Computed values

1. beta-silicon nitride, (Hf_Si + P_Si) complex, charge +1, atom: N with 1 P at 1.60 Å, 1 Si at 1.73 Å and 1 Hf at 2.04 Å, 1.6 Å from the defect: r2SCAN meta-GGA Bader charge of N (ground state) -2.10 e, change in the Bader charge of N (from the perfect crystal) 0.21 e
2. monoclinic hafnium oxide (space group #14), (N_O + Sn_Hf) complex, charge +1, on the O site with 3 Hf at 2.04 to 2.14 Å, atom: N with 1 O at 1.51 Å, 1 Sn at 2.11 Å and 2 Hf at 2.20 Å, part of the defect: r2SCAN meta-GGA Bader charge of N (ground state) -0.89 e
3. hydroxylated α-Al2O3(0001), with 15.3 bridging OH per nm², N atom (in a molecule with no bond to the surface; bonded to H and 2 Si; donating an H bond to O) of intact adsorbed SiMe3(NHSiMe3), coverage 0.73 per nm²: r²SCAN on r²SCAN+rVV10 geometries Bader charge of N (ground state) -2.03 e, Bader charge of N (with the core hole, counting its charge) -1.58 e, adsorbate's gain of Bader electrons with the core hole (which overstates the charge transfer) 0.07
4. clean TiN(100), surface N atom (bonded to 5 Ti, and to W of the adsorbate; level with the adsorbate-free surface's top heavy atom) beside intact adsorbed WOCl4, adsorbed at an areal density of 0.86/nm²: r²SCAN on r²SCAN+rVV10 geometries Bader charge of N (ground state) -1.80 e, Bader charge of N (with the core hole, counting its charge) -1.51 e
5. Si (silicon) (space group #227), cleavage through a sheet of interstitial N in the (111) plane, 1.95 N atoms/nm² (1 per 4 primitive surface cells), charge-neutral supercell, cleaved between atomic layers 2.36 Å apart, N on the relaxed cleavage surface: r2SCAN meta-GGA Bader charge of N -2.32 e, height of N above the outermost host atom -1.99 Å, magnetic moment of N 0.06 μB
6. bare W(110), N atom (in NH2; bonded to 2 H, and to 2 W of the surface) of the adsorbed product of the step NH3 → NH2* + H* (NH3 dissociates at a bond to H), coverage 0.88 per nm²: r²SCAN on r²SCAN+rVV10 geometries (remark: the product may have lower forms) Bader charge of N (ground state) -1.38 e, Bader charge of N (with the core hole, counting its charge) -1.34 e, adsorbate's gain of Bader electrons with the core hole (which overstates the charge transfer) 0.50
7. 2H-aluminum nitride, (Be_Al + C_N) complex, net charge 0 e: r2SCAN meta-GGA Bader charge of N (mean over 3 atoms 2.2 Å from the defect's centre) -2.39 e, Bader charge of Al (mean over 3 atoms 2.5 Å from the defect's centre) 2.37 e, Bader charge of N (one atom 3.3 Å from the defect's centre) -2.40 e, Bader charge of Al (mean over 3 atoms 3.8 Å from the defect's centre) 2.40 e, Bader charge of N (one atom 3.9 Å from the defect's centre) -2.40 e, Bader charge of N (mean over 3 atoms 4.0 Å from the defect's centre) -2.35 e
8. uncovered, distorted (100) face of TaN in its cubic phase, N atom (bonded to Ta of the surface) of adsorbed atomic N, adsorbed at an areal density of 0.65/nm²: r²SCAN on r²SCAN+rVV10 geometries (remark: the thin slab distorts; the surface is metastable, as it has a lower form; a bond of the surface opens) Bader charge of N (ground state) -1.09 e, Bader charge of N (with the core hole, counting its charge) -0.98 e, adsorbate's gain of Bader electrons with the core hole (which overstates the charge transfer) 0.89
9. bare Al(111) surface, N atom (bonded to 2 C and Zr; one of 2 alike) of intact adsorbed Zr(NMe2)4, adsorbed at an areal density of 0.91/nm²: r²SCAN on r²SCAN+rVV10 geometries (remark: the hole is probably overscreened in this small cell; a charge-transfer final state, so the main line may lie higher) Bader charge of N (with the core hole, counting its charge) -1.19 e, adsorbate's gain of Bader electrons with the core hole (which overstates the charge transfer) 0.72
10. clean MgO(100), N atom (bonded to 2 C and Hf) of intact adsorbed Hf(NEtMe)4, adsorbed at an areal density of 0.71/nm²: r²SCAN on r²SCAN+rVV10 geometries Bader charge of N (ground state) -1.27 e, Bader charge of N (with the core hole, counting its charge) -1.20 e, adsorbate's gain of Bader electrons with the core hole (which overstates the charge transfer) 0.16
11. wurtzite gallium nitride (space group #186), (Sc_Ga + Beᵢ) complex, net charge +2 e: r2SCAN meta-GGA Bader charge of N (one atom 0.3 Å from the defect's centre) -1.90 e, Bader charge of Ga (mean over 2 atoms 2.0 Å from the defect's centre) 1.57 e, Bader charge of Ga (one atom 2.2 Å from the defect's centre) 1.60 e, Bader charge of N (mean over 2 atoms 3.0 Å from the defect's centre) -1.84 e, Bader charge of N (one atom 3.1 Å from the defect's centre) -1.65 e, Bader charge of N (mean over 3 atoms 3.3 Å from the defect's centre) -1.64 e
12. clean Ge(100)-p(2×2) with buckled dimers, N atom (in C8H24N4Ta; bonded to 2 C and Ta, and to Ge of the surface) of the adsorbed product of the step Ta(NMe2)5 → Ta(NMe2)4* + NMe2*, adsorbed at an areal density of 0.78/nm²: r²SCAN on r²SCAN+rVV10 geometries (remark: the product may have lower forms) Bader charge of N (ground state) -1.28 e, Bader charge of N (with the core hole, counting its charge) -1.21 e, adsorbate's gain of Bader electrons with the core hole (which overstates the charge transfer) 0.35